Computed values

DFT (r2SCAN) run on orthorhombic Ca₂AgGe₃ (Fmmm, orthorhombic) finished: interband ε2 at 3 eV = 14, interband ε2 at 5 eV = 6.7
DFT (r2SCAN) run on K4Sr(CN2)3 (Im-3m) finished: E above hull = 5 meV per atom, cohesive energy per atom = 4.76 eV/atom, density = 2.57 g/cm3
DFT (r2SCAN) run on orthorhombic SrPdO₃ (C222₁, orthorhombic) finished: electron effective mass me* along the b direction = 0.99 m_0, electron effective mass along [001] = 1.3 m_0, electron effective mass along the a axis = 3.5 m_0
r²SCAN+rVV10 run on monoclinic BaPtP (P2₁/c, monoclinic) finished: G-modulus = 31.5 GPa, modulus of elasticity in tension = 83.0 GPa, Poisson ratio = 0.32, density = 8.12 g/cm3, bulk modulus = 68.5 GPa, universal anisotropy index A^U = 2.5
DFT (r2SCAN) run on monoclinic Ti₂Pd₃Cu₄ (C2/m, monoclinic) finished: 11 component of the elastic stiffness tensor in Voigt notation = 258 GPa, 12 component of the elastic stiffness tensor in Voigt notation = 141 GPa, 13 component of the elastic stiffness tensor in Voigt notation = 111 GPa, 22 component of the elastic stiffness tensor in Voigt notation = 226 GPa, 23 component of the elastic stiffness tensor in Voigt notation = 160 GPa, 33 component of the elastic stiffness tensor in Voigt notation = 247 GPa
DFT (r2SCAN) run on DyCuSn (P63mc) finished: 5p orbital population per Sn atom (occupied states) = 3.3, barycentre of the filled part of the Sn 5p band referenced to the Fermi energy = -2.71 eV
DFT (r2SCAN) run on cubic TiPdPtGa (F4̄3m, cubic) finished: mean atomic volume = 15.1 Å³ per atom
DFT (r2SCAN) run on tetragonal Mn₆FeSnN₂ (P4/mmm, tetragonal) finished: formation enthalpy = -0.29 eV/atom
r²SCAN + SOC run on Cs2SiAs2 (Ibam) finished: spin-orbit-induced spin splitting in the valence band = 0.00 meV, spin-splitting coefficient αVB = 0.00 eV Å, conduction band spin-splitting energy = 0.00 meV, conduction-band spin-splitting coefficient α = 0.00 eV Å
DFT (r2SCAN) run on orthorhombic Sr₅Nb₅O₁₇ (Pnnm, orthorhombic) finished: B0 = 118 GPa
DFT (r2SCAN) run on orthorhombic CsEuZnO₃ (Cmcm, orthorhombic) finished: unsigned quadrupole coupling constant (QCC) of Zn = 24.5 MHz, highest NQR transition frequency for Zn = 6.89 MHz
DFT (r2SCAN) run on AgZnPS4 (I-4) finished: B/G ratio = 2.49, compressional wave velocity = 4.21 km/s, S-wave velocity VS = 2.15 km/s, vm = 2.41 km/s, Debye temperature TD = 255 K, minimum lattice thermal conductivity = 0.60 W/m·K
DFT (r2SCAN) run on orthorhombic WFeB₂ (Pnma, orthorhombic) finished: formation enthalpy = -0.24 eV/atom
r²SCAN+rVV10 run on orthorhombic Y₅Si₂Te₂ (Cmce, orthorhombic) finished: 11 component of the elastic stiffness tensor in Voigt notation = 133 GPa, 12 component of the elastic stiffness tensor in Voigt notation = 36.4 GPa, 13 component of the elastic stiffness tensor in Voigt notation = 38.5 GPa, 22 component of the elastic stiffness tensor in Voigt notation = 128 GPa, 23 component of the elastic stiffness tensor in Voigt notation = 20.7 GPa, 33 component of the elastic stiffness tensor in Voigt notation = 127 GPa
DFT (r2SCAN) run on tetragonal Cu₂AgAu₂ (P4/mbm, tetragonal) finished: 3d orbital population per Cu atom (occupied states) = 9.8, barycentre of the filled part of the Cu 3d band referenced to the Fermi energy = -2.50 eV, 4d orbital population per Ag atom (occupied states) = 9.9, barycentre of the filled part of the Ag 4d band referenced to the Fermi energy = -4.49 eV, 5d orbital population per Au atom (occupied states) = 9.8, barycentre of the filled part of the Au 5d band referenced to the Fermi energy = -4.72 eV
DFT (r2SCAN) run on monoclinic Li₃CuNp₂Se₆ (C2/m, monoclinic) finished: hole eff. mass (13° from ab-plane normal) = 2.2 m_0, hole effective mass at 13° from the a axis = 3.2 m_0, hole mass along the b-axis = 5.3 m_0
r²SCAN shifted to the HSE06 gap run on hexagonal barium zinc orthosilicate (BaZnSiO₄) (P6₃, hexagonal) finished: direct-transition absorption onset at α = 1 × 10⁴ cm⁻¹ = 5.95 eV, computed absorption threshold measured from the band-gap energy = 0.49 eV, direct-transition absorption onset at α = 10 × 10⁴ cm⁻¹ = 6.93 eV, coefficient of direct absorption for 589 nm light = 0.00 per μm, photovoltaic efficiency limit of a 0.5 μm film from direct optical transitions = 0.0 %
DFT (r2SCAN) run on orthorhombic YTi₂ (Cmcm, orthorhombic) finished: mean imaginary dielectric constant ε₂ due to interband transitions at wavelengths of 800 to 2500 nm = 35
DFT (r2SCAN) run on monoclinic Rb₃PuO₄(OH)₂·H₂O (P2₁/c, monoclinic) finished: formation enthalpy = -1.81 eV/atom
DFT (r2SCAN) run on tetragonal FrRb₂Ga₉ (I4̄m2, tetragonal) finished: E above hull = 6 meV per atom, density = 5.56 g/cm3, energy of formation including the spin-orbit interaction = -0.202 eV/atom
DFT (r2SCAN) run on tetragonal TaPd₅Al₄ (P4/mmm, tetragonal) finished: interband ε2 at 0.5 eV = 53, interband ε2 at 0.75 eV = 34, interband ε2 at 1 eV = 19, interband ε2 at 1.25 eV = 10, interband ε2 at 1.5 eV = 6.4, interband ε2 at 2 eV = 7.1
r²SCAN+U run on triclinic titanium(III) oxide (Ti₂O₃) (P1̄, triclinic) finished: ⟨V_Bader⟩(Ti) = 8.3 Å^3, ⟨V_Bader⟩(O) = 12.6 Å^3
DFT (r2SCAN) run on tetragonal NiIr₅Ga₄ (P4/mmm, tetragonal) finished: ε′(633 nm) = 2.7, ε″(633 nm) = 22
r²SCAN+rVV10 run on RhGeSe4 (C2/m) finished: mean Bader effective charge QB of Rh = 0.33 e, mean Bader effective charge QB of Ge = 0.94 e, mean Bader effective charge QB of Se = -0.32 e